Simulation summary

- UPt5 (space group No. 216), Au replacing Pt (6-fold site), doped with 5% gold: HSE06 DOS within ~0.4 eV of E_F 0.390 states/eV per atom, spin polarization around the Fermi energy 13.78 %, M_tot per cell 5.518 Bohr magnetons, max. atomic spin moment m_s 1.950 Bohr magnetons
- VAgAl2 (space group No. 123), neutral Al on the Ag site, 32-atom supercell: PBEsol DOS within ~0.4 eV of E_F 0.574 states/eV per atom
- BaYB12 (space group No. 225), K replacing Ba, 1 of 4 replaced: OFR2 DOS within ~0.4 eV of E_F 0.066 states/eV per atom
- TaPtCu4 (space group No. 216), Pd replacing Cu, 1 of 16 replaced: PBEsol DOS within ~0.4 eV of E_F 0.460 states/eV per atom